DFT results

## low-density non-crystalline InGaZnO4 (mass density 5.53 g/cm³), O atom (bonded to 3 In and 1 Zn; 2.61 Å from the defect) at an O vacancy (charge 0; the missing O was bonded to 2 In and 1 Ga; nearest metals In at 1.5 Å, Ga at 1.7 Å, In at 2.5 Å, Zn at 3.2 Å and In at 3.5 Å)
r²SCAN results
remark: such values missed their lab check; a learned potential made the glass; the sign means little, as η is near 1
C_Q(¹⁷O): 3.07 MHz
quadrupolar asymmetry parameter η_Q: 0.90